Crystal & Symmetry & Case & Theory & Work function φ [eV] \\
\hline
CsPt (010) surface & Cmcm, No. 63 & - & DFT-PBE & 1.52 \\
Mo5N6 (10-12) surface & P63/mcm, No. 193 & - & DFT-r2SCAN & 3.89 \\
HfZr2 & C2/m & (310) surface & DFT-r2SCAN & 3.82 \\
La2Pd2Cd (201) surface & P4/mbm, No. 127 & - & DFT-r2SCAN & 3.01 \\